Compound & Symmetry & Theory & Lightness in the CIE L*a*b* color space & CIELAB a* (+ red, − green) & CIE 1976 b* coordinate & Metric chroma C*$_{ab}$ \\
\hline
Ba2 Ge4 Pd3 Zn1 & P$\bar{4}$m2, #115 & DFT (r2SCAN) & 80 & -3 & 14 & 15 \\
CrCoIr2 & Cmcm & DFT (r2SCAN) & 85 & 0.00 & 1 & 1 \\
N1 Zn1 Zr2 & P6$_3$/mmc, #194 & DFT (r2SCAN) & 75 & 3 & -3 & 4 \\
Cu1 Ni5 Pt2 & I4/mmm, #139 & DFT (r2SCAN) & 87 & 1 & 4 & 4 \\